DFT results

Compound; Space group; System; Method; Remark; Formation energy from the elements [eV/atom]
CuYAs2; P4/nmm; -; PBEsol; -; -0.9
TiNiSi; F-43m; -; PBEsol; -; -0.8
NbAlO4; Pbcn; -; PBEsol; -; -2.9
AlInCu2O4; C2/m; -; WC; doubtful: it includes the strain energy of another functional's geometry; -1.6
GeSi3C3Sn; Cm; -; PET-OMat-S (machine-learned potential); -; 0.2
MoWS2Te2; Pm; -; PBE+D3(BJ); -; -0.5
Sn2Si3Ge5; Imm2; -; r²SCAN; doubtful: it includes the strain energy of another functional's geometry; 0.1
In2Ag5Cd; I4/mmm; -; r²SCAN; -; 0.0
Ga8Te2Se3S3; P3m1; -; LDA; doubtful: it includes the strain energy of another functional's geometry; -0.5
ZnMg4O5; C2/m; -; r²SCAN; doubtful: it includes the strain energy of another functional's geometry; -2.7
Al4RhRu3; Im-3m; -; PET-MAD-S 1.6 (machine-learned potential); -; -0.9
AlIn2P2Sb; Imm2; -; PBE; doubtful: it includes the strain energy of another functional's geometry; -0.2
spinel Ti2CuS4; Fd-3m; -; LDA; doubtful: it includes the strain energy of another functional's geometry; -1.3
Ga3In3B2N8; Cm; -; LDA; doubtful: it includes the strain energy of another functional's geometry; -0.4
Mo2S3Se; Cm; ultrathin sheet, 1 ML; rVV10; doubtful: it includes the strain energy of another functional's geometry; -0.8
NbTi7C4; R3m; -; PBEsol; doubtful: it includes the strain energy of another functional's geometry; -0.7